According to r2SCAN, grain-boundary S in fcc Cu (Σ19 symmetric tilt, (331) plane, [1-10] axis) (1 solute atom per 1.11 nm²) (remark: this method missed its lab check) has a min E_seg vs. substitutional solute in bulk Cu (E_seg < 0: segregation favored) of -0.66 eV.